First-principles data

At the r2SCAN+rVV10 level, Hg replacing Al (Hg_{Al}) (site 6 of 6) in ordered AlP₀.₈₇₅As₀.₁₂₅ (Amm2, orthorhombic) (sublattice concentration 1/16) (remark: doubtful) shows a net spin moment of the cell of 0.333 μB and a largest spin moment on one atom of 0.051 μB.
According to PBEsol+SOC, a neutral H vacancy defect (Vac_{H}) in ferroelectric rubidium dihydrogen phosphate (Fdd2, orthorhombic) (supercell of 32 atoms) has a net spin moment of the cell of 1 μB, a largest spin moment on one atom of 0.413 μB and a largest orbital moment on one atom, in size of 0.003 μB.
At the LDA level, a neutral In vacancy defect (Vac_{In}) (site 4 of 5) in In₅AlN₆ (P3m1, trigonal) (supercell of 36 atoms) shows a net spin moment of the cell of 3 μB and a largest spin moment on one atom of 0.817 μB.
At the LDA level, B replacing Ge (B_{Ge}) in gamma-magnesium orthogermanate (sublattice concentration 1/8) shows a net spin moment of the cell of 1 μB and a largest spin moment on one atom of 0.125 μB.
At the HSE06 level, a neutral O vacancy defect (Vac_{O}) (site 1 of 2) in Ba₃Fe₂O₅Te (P4/mmm, tetragonal) (supercell of 33 atoms) (remark: not the ground state) shows a net spin moment of the cell of 27.98 μB and a largest spin moment on one atom of 4.047 μB.
At the r2SCAN level, Ge substituting for Al in MnAlF5 (Cmcm) (1 in 6) (remark: doubtful: the run may have ended in a false, metastable or unconverged electronic or spin state) shows a net spin moment of the cell of 31 μB.
According to LDA, a neutral In vacancy (next to 1 As and 3 Sb) in InAlAsSb (R3m) (32-atom cell) (remark: doubtful) has a net spin moment of the cell of 0.209 μB and a largest spin moment on one atom of 0.053 μB.
At the r2SCAN level, Sb replacing S (Sb_{S}) (site 2 of 3) in Zn₆S₃Se₂Te (Cm, monoclinic) (sublattice concentration 1/9) shows a net spin moment of the cell of 0.942 μB and a largest spin moment on one atom of 0.232 μB.
According to r2SCAN, Sn replacing Mo (Sn_{Mo}) (site 2 of 2) in beta-magnesium molybdate (sublattice concentration 1/4) has a net spin moment of the cell of 2 μB and a largest spin moment on one atom of 0.678 μB.
At the PBEsol level, LuGaB₂O₅N (P1, triclinic) (well-separated dopants) shows a net spin moment of the cell of 2 μB, a largest spin moment on one atom of 0.463 μB and an interaction energy of the pair (negative for attraction) of -0.018 eV.
According to r2SCAN, the neutral F interstitial (Fᵢ) in ordered In₀.₈Ga₀.₂N (R3m, rhombohedral) (supercell of 30 atoms) has a net spin moment of the cell of 1 μB and a largest spin moment on one atom of 0.721 μB.
According to HSE06, Bi replacing Te (Bi_{Te}) (site 4 of 5) in ordered Mg₀.₂Cd₀.₈Te (R3m, rhombohedral) (sublattice concentration 1/20) (remark: doubtful: a missing or small moment may come from starting with too little spin, or none) has a net spin moment of the cell of 0.000 μB and a largest spin moment on one atom of 0.000 μB.
At the mTASK level, Cl replacing O (Cl_{O}) (site 3 of 5) in lead scandium tantalate (Pb₂ScTaO₆) (Pmm2, orthorhombic) (8.33% Cl-doped) (remark: doubtful) shows a net spin moment of the cell of 0.962 μB and a largest spin moment on one atom of 0.467 μB.
At the AM05 level, Re replacing Cd (Re_{Cd}) in rhombohedral cadmium metastannate (sublattice concentration 1/8) (remark: doubtful: the moment doesn't fit the electron count, so bands are partly filled on this k-mesh) shows a net spin moment of the cell of 2.555 μB and a largest spin moment on one atom of 2.079 μB.
According to LDA, a neutral Ge vacancy (next to 1 C) in SnGe2C (P-6m2) (32-atom cell) (remark: doubtful: the moment doesn't fit the electron count, so bands are partly filled on this k-mesh) has a net spin moment of the cell of 0.740 μB and a largest spin moment on one atom of 0.203 μB.
According to r2SCAN, a neutral Ga vacancy defect (Vac_{Ga}) (6-fold site) in ordered Mg₀.₅Zn₀.₅Ga₂O₄ (C2/m, monoclinic) (supercell of 28 atoms) has a net spin moment of the cell of 3 μB and a largest spin moment on one atom of 0.555 μB.